According to GGA-PBEsol, ScHf3Be4Ge4 (P-3m1) has an elastic shear modulus of 106 GPa and a Young modulus of 251 GPa.